First-principles data

| Compound | Case | Method | Remark | Ionization energy [eV] |
|---|---|---|---|---|
| WS$_{2}$ | freestanding sheet, isotropic in-plane strain of +1.5% | DFT (PBE) | - | 5.64 |
| Hf2SnS3Se3 | sheet | r2SCAN meta-GGA | - | 6.28 |
| WO$_{2}$ | freestanding sheet | r2SCAN meta-GGA | - | 6.67 |
| InSb3Se2Te4 | sheet, on the lattice of BiSb3Se2Te4 | HSE06 hybrid DFT | doubtful | 5.30 |
| Zn$_{2}$PBr | freestanding sheet, uniaxial strain ε$_{xx}$ = +1.5%, x ∥ shortest lattice vector | PBEsol+D3 | doubtful | 4.34 |
| InS | sheet | DFT-LDA | - | 6.54 |
| Sn$_{2}$GeSe$_{6}$ | freestanding sheet, isotropic in-plane strain of +6% | DFT-LDA | - | 6.50 |
| ZrSSe | freestanding sheet | revTPSS | - | 5.94 |
| Bi$_{2}$Te$_{2}$Se | freestanding sheet, isotropic in-plane strain of +3% | MS2 | doubtful | 6.19 |
| MoW$_{2}$Te$_{2}$SSe$_{3}$ | freestanding sheet | DFT (PBEsol) | doubtful | 5.02 |
| NiCl$_{2}$ | freestanding sheet | DFT (PBE) | - | 6.71 |
| Mo$_{2}$SSe$_{3}$ | freestanding sheet | DFT (PBEsol) | doubtful | 5.33 |
| Hf$_{2}$SSe$_{3}$ | freestanding sheet | DFT (PBEsol) | - | 5.71 |
| In$_{2}$SeS | freestanding sheet, isotropic in-plane strain of +2% | LAK | doubtful | 6.48 |
| GaSe | freestanding sheet | DFT-LDA | - | 5.94 |
| GaInSe$_{2}$ | freestanding sheet | MS2 | doubtful | 6.23 |
| Pt$_{4}$SeS$_{7}$ | freestanding sheet, isotropic in-plane strain of +0.5% | r2SCAN meta-GGA | doubtful | 6.60 |
| GaInSSe | freestanding sheet, isotropic in-plane strain of +1% | MS2 | - | 6.12 |
| SnPtS4 | sheet, on the lattice of SnPtSe4 | DFT (PBEsol) | - | 6.32 |
| ZrHfSe$_{4}$ | freestanding sheet, uniaxial strain ε$_{xx}$ = +3%, x ∥ shortest lattice vector | HSE06 hybrid DFT | - | 5.98 |
| WSeTe | freestanding sheet | DFT-LDA | - | 5.05 |
| GeS | freestanding sheet, uniaxial strain ε$_{xx}$ = +0.75%, x ∥ shortest lattice vector | revPBE+SOC | - | 5.02 |
| WSSe | sheet | r2SCAN meta-GGA | doubtful | 5.98 |
| Sn$_{2}$SSe | freestanding sheet, fixed Ge$_{2}$SSe cell | HSE06@PBE | doubtful | 4.53 |
| SnGePCl | freestanding sheet, isotropic in-plane strain of +1.5% | DFT (PBEsol) | - | 5.59 |
| ZrPtS4 | sheet, -2% uniaxial strain in its plane, at right angles to a shortest lattice vector | DFT (PBEsol) | - | 5.78 |
| WMoS4 | sheet, +1% biaxial strain in its plane | HSE06@PBE | - | 5.98 |
| FeMnBr$_{4}$ | freestanding sheet, uniaxial ΔL/L$_{0}$ = +2% along the in-plane direction orthogonal to a shortest lattice vector | r2SCAN meta-GGA | - | 5.49 |
| Sn$_{3}$S$_{4}$Se$_{2}$ | freestanding sheet | DFT (PBE) | - | 6.14 |
| SnGeSe2 | sheet, +1% biaxial strain in its plane | PBEsol+SOC | doubtful | 4.66 |
| TiSTe | sheet, +2% biaxial strain in its plane | r2SCAN meta-GGA | doubtful | 5.06 |
| Bi$_{4}$SeTe$_{5}$ | freestanding sheet, ε$_{yy}$ = +3.6%, other strain components zero, y in-plane and ⊥ shortest lattice vector | DFT (PBEsol) | - | 5.42 |